| formula | system | method | remark | result |
|---|---|---|---|---|
| Si(100)-2×1 fully terminated by H–Si–Si–H dimers | reaction Si-H* + AlMeCl2 → Si-AlCl2* + CH4 (ligand exchange on a hydrogen-ended surface), calculated in a cell of 1.18 square nanometers | transition-state theory on HSE06-D3(BJ)//r²SCAN+rVV10 with a ωB97M-V cluster correction | not checked against measurements | log10 of the rate constant of crossing the barrier in s⁻¹ (from the adsorbed state, 300 °C) -2.0; log10 of the rate constant of crossing the barrier in s⁻¹ (from the adsorbed state, 400 °C) 0.1 |
| ZnO (wurtzite), Li content 8.33% and Y content 8.33% of cation sites | fully relaxed, single Zn40Li4Y4O48 SQS, single domain | PBEsol | the same calculation in r2SCAN+rVV10 missed its lab check | piezoelectric constant d33 21.5 pm/V; piezoelectric constant d31 -9.8 pm/V; piezoelectric constant d15 -15.3 pm/V; piezoelectric constant d33,f of a clamped film (along c) 9.81 pm/V |